First-principles data

r2SCAN+rVV10 run on Sc₄GaTe₃ [#13] finished: volume = 24.4 Å³ per atom
HSE06 run on Sr₃Hf₂O₇ [#68] finished: computed band gap = 5.69 eV
HSE06 run on MgCr₂O₄ [#227], temperature: 300 finished: share of the heat-carrying phonons' scattering that is by four-phonon collisions at 300 K by the Boltzmann equation in HSE06 = 3.0 %, free path beyond which half of the heat is carried at 300 K by the Boltzmann equation in HSE06 = 261.3 nm
PBEsol, with the gap widened to HSE06's run on Cs₂HgGeTe₄ [#121] finished: electronic permittivity with the gap widened to HSE06's = 6.7, static permittivity with the gap widened to HSE06's = 10.7
r²SCAN run on Nb₂VRu₅B₂ [#127] finished: formation energy = -0.55 eV per atom
HSEsol run on Sn₂Te₃ [#62] finished: net magnetic moment = 0.00 μB per atom
HSE06 run on ordered Ge₀.₅Si₀.₅S₂ [#82] finished: computed least direct gap = 3.79 eV
r2SCAN+DMFT at 600 K with a fixed double counting, paramagnetic, with an assumed rate for phonons run on LuFeC2 [Amm2] (remark: with mostly assumed scattering) finished: resistivity at 600 K by DMFT = 90 μΩ cm, Seebeck coefficient at 600 K by DMFT = -0.3 μV/K
r2SCANh run on Pr2Zr2O7 [Fd-3m] finished: formation energy = -3.77 eV per atom
r2SCAN+rVV10, from the optical spectrum run on BaCu [#194], wavelength: 633, thickness: 10 finished: plasma energy of the free electrons = 2.88 eV
r²SCAN run on 3R-CaGe2 [R-3m] finished: root-mean-square Fermi velocity = 4.57 10⁵ m/s, plasma frequency along a = 1.62 eV, plasma frequency along b = 1.62 eV, plasma frequency along c = 2.30 eV
r2SCAN+rVV10 run on LiZnSb [#186] finished: lattice thermal conductivity along a at 300 K by the Boltzmann equation in r2SCAN = 2.20 W/(m K), lattice thermal conductivity along b at 300 K by the Boltzmann equation in r2SCAN = 2.20 W/(m K), lattice thermal conductivity along c at 300 K by the Boltzmann equation in r2SCAN = 2.69 W/(m K), free path beyond which half of the heat is carried at 300 K by the Boltzmann equation in r2SCAN = 12.5 nm, mean lattice thermal conductivity with one isotope of each element at 300 K by the Boltzmann equation in r2SCAN = 2.38 W/(m K), share of the heat-carrying phonons' scattering that is by four-phonon collisions at 300 K by the Boltzmann equation in r2SCAN = 17.7 %
r2SCAN+U run on TlCu5V3O13 [P-1] finished: computed band gap = 1.77 eV
r²SCAN run on K₂Ca₄Si₈O₂₁ [#2] finished: shear modulus = 41 GPa, Young's modulus = 104 GPa
r²SCAN run on TiTa₂Nb₂ [#12] finished: net magnetic moment = 0.00 μB per atom
r²SCAN run on Sb₄AsTe₇ [#164] finished: ratio of the second-greatest to the greatest of the three principal plasma energies = 1, share of sunlight that a flat surface absorbs = 24 %, transmittance of daylight through a film 10 nm thick = 10 %, plasmonic quality −ε1/ε2 at 633 nm = 0.74, reflectance at 633 nm = 78 %, contrast of the reflectance between polarisations at 633 nm = 1 points
r²SCAN run on Zn3BeS4 [R3m] finished: lattice thermal conductivity in its best direction at 300 K by the Boltzmann equation in r2SCAN = 19.30 W/(m K), rise in the lattice thermal conductivity in r2SCAN at 300 K with one isotope of each element = 6.96 %
r²SCAN run on TiSi [#225], (100)-oriented surface finished: surface energy = 1.01 J/m²
r²SCAN run on TbPt₂Sn [#194] (remark: 4f levels left out) finished: computed band gap = 0.00 eV
r²SCAN run on MnCoSn₄ [#87] finished: bulk modulus = 74 GPa
r²SCAN run on zincblende GaAs finished: static dielectric constant = 13.6 [experiment: static permittivity = 13.1 (cubic)]
HSE06 run on SrGa2Sb2O7 [R32] finished: volume = 17.1 Å³ per atom
an optimally tuned hybrid with spin-orbit coupling run on monoclinic AlNbO₄ [#12] finished: computed band gap = 6.08 eV
r²SCAN run on BaSi2B2O8 [Pnma] finished: net magnetic moment = 0.00 μB per atom